{"formula": "hcp La", "sg": "P63/mmc", "case": "+1.6% biaxial strain in the (0001) plane, other dimensions held", "xc": "DFT-PBEsol", "density of states within about 0.2 eV of the Fermi level [states/eV per atom]": 1.874, "mean Fermi velocity [10⁵ m/s]": 3.626, "energy relative to the unstrained cell [meV/atom]": 3.013, "mean in-plane stress, positive in tension [GPa]": 0.887}
{"formula": "PdPtGeSi", "sg": "Pmc2₁", "case": "[001] axis strained uniaxially by +1.6%", "xc": "DFT-PBE", "density of states within about 0.2 eV of the Fermi level [states/eV per atom]": 0.249}